Q: What does HSE12 give for VNi5As in P4/mmm, no. 123?
A: The density of states within about 0.4 eV of the Fermi level is 0.216 states/eV per atom, the spin polarisation near the Fermi level is 38.16 % and the largest spin moment on one atom is 1.661 μB.